First-principles data

a shorted capacitor of polar (Pca21) Hf0.5Zr0.5O2 (111) between Rh(111) electrodes, 6 cation planes thick, ordered alloy, fcc Rh strained to fit the film, abrupt single-domain model, polarization counted from cubic fluorite, with 1 O added for each outermost cation at its top interface, at the bottom electrode by PBEsol with a finer k-mesh on r2SCAN+rVV10 geometries (remark: the same calculation in r2SCAN+rVV10 missed its lab check; includes any change in the interface's bonding) → electron barrier change ΔΦ_n upon polarization switching (away from the electrode minus toward it) 0.01 eV
ferroelectric Pca2_1 Hf0.5Zr0.5O2(001) film sandwiched between Ti-terminated TiN(111) electrodes under short-circuit conditions, 8 cation planes thick, ordered alloy, rock-salt TiN strained to fit the film, abrupt single-domain model, polarization counted from cubic fluorite, with Hf in place of all the outermost cations at its top interface, at the bottom electrode by r2SCAN+rVV10 (remark: this method missed its lab check; includes any change in the interface's bonding) → electron barrier change ΔΦ_n upon polarization switching (away from the electrode minus toward it) 0.52 eV, effective interfacial screening length 0.044 angstrom
wurtzite Al0.67Sc0.33N(0001) thin-film capacitor with its top and bottom Mo(110) electrodes shorted together, 8 cation planes thick, ordered alloy with zigzag chains of the rarer cation, bcc Mo strained to fit the film, abrupt single-domain model, with Al in place of the metal of the electrode's first plane at its top interface, at the bottom electrode by r2SCAN+rVV10 (remark: this method missed its lab check; an electrode reconstructed; includes any change in the interface's bonding) → electron barrier change ΔΦ_n upon polarization switching (away from the electrode minus toward it) -0.42 eV, effective interfacial screening length -0.017 angstrom
a shorted capacitor of polar (Pca21) Hf0.5Zr0.5O2 (001) between Mo(110) electrodes, 8 cation planes thick, ordered alloy, bcc Mo strained to fit the film, abrupt single-domain model, polarization counted from cubic fluorite, with 1/2 O removed and 1/2 N added for each outermost cation at its top interface, at the top electrode by PBEsol with a finer k-mesh on r2SCAN+rVV10 geometries (remark: the same calculation in r2SCAN+rVV10 missed its lab check; includes any change in the interface's bonding) → electron barrier change ΔΦ_n upon polarization switching (away from the electrode minus toward it) -0.02 eV